Formula & Space group & Theory & Elastic constant (C11) [GPa] & Elastic constant (C12) [GPa] & Elastic constant (C13) [GPa] & Elastic constant (C22) [GPa] & Elastic constant (C23) [GPa] & Elastic constant (C33) [GPa] \\
\hline
Sr$_2$AuGeSi$_2$ & #69 & r²SCAN & 178 & 20.9 & 40.7 & 101 & 22.0 & 175 \\